Simulation summary

Within HISS, a •N≡Ga2Al dangling bond with an added F, near the interface of Si3N4 on polar-face Al0.25Ga0.75N (interface 2 (Si3N4 on N-polar Al0.25Ga0.75N(000-1)), 1.0 Å into the Al0.25Ga0.75N) (remark: one site in one model; the defect moves or rebonds away from this site; the site was built around H, so may be tight; a lower structure may be missing; the passivant doesn't stay bonded at the defect; its depth differs with its charge; not checked against measurements) is found to have a binding energy (positive if bound) relative to a free F atom (charge -1 before and after) of 3.28 eV, a binding energy (positive if bound) relative to a free F atom (Fermi level at mid-gap of Al0.25Ga0.75N) of 3.42 eV and a binding energy (positive if bound) relative to a free F atom (Fermi level at the CBM of Al0.25Ga0.75N) of 5.72 eV. an interfacial N dangling bond backed by three Ga, with F added, in Al2SiO5/GaN(0001) (interface 2 (Al2SiO5 on N-polar GaN(000-1)), 1.2 Å into the GaN) was studied in HSE (remark: one site in one model; the site was built around H, so may be tight; a lower structure may be missing; not checked against measurements), where its binding energy (positive if bound) relative to a free F atom (charge 0 before and after) equals 2.62 eV and its binding energy (positive if bound) relative to a free F atom (Fermi level at the VBM of GaN) equals 2.62 eV. Within HSE, an O vacancy with added F near the GeO2/Ge(001) interface (0.4 Å from interface 1 on the amorphous GeO2 side) (remark: one site in one model; not checked against measurements) is found to have a binding energy (positive if bound) relative to a free F atom (charge +1 before and after) of 5.00 eV, a binding energy (positive if bound) relative to a free F atom (charge 0 before and after) of 4.00 eV, a binding energy (positive if bound) relative to a free F atom (charge -1 before and after) of 4.51 eV, a binding energy (positive if bound) relative to a free F atom (Fermi level at the VBM of Ge) of 4.58 eV, a binding energy (positive if bound) relative to a free F atom (Fermi level at mid-gap of Ge) of 4.25 eV and a binding energy (positive if bound) relative to a free F atom (Fermi level at the CBM of Ge) of 4.16 eV.